[r²SCAN] amorphous-phase InGaZnO₄, Ga atom (bonded to 4 O; 3.49 Å from the defect) at interstitial H (charge +1; as a hydroxyl; nearest metals Ga at 2.4 Å, Ga at 2.6 Å, In at 2.7 Å, In at 2.8 Å and In at 2.8 Å) (remark: such values missed their lab check; a learned potential made the glass): NQCC C_Q for Ga-71 = 18.4 MHz, EFG asymmetry parameter η = 0.86
[r²SCAN+rVV10] amorphous SiO₂ surface with an OH density of 4.1 nm⁻², reaction O-H* + (O)2SiHCl* → (O)3SiH* + HCl (later ligand exchange; following O-H* + SiHCl3 → O-SiHCl2* + HCl and then O-H* + O-SiHCl2* → (O)2SiHCl* + HCl; the grafted Si is bonded to two O of the surface), surface cell area 1.45 nm² (remark: one patch of a glass that a learned potential made): ZPE correction to the barrier = -0.14 eV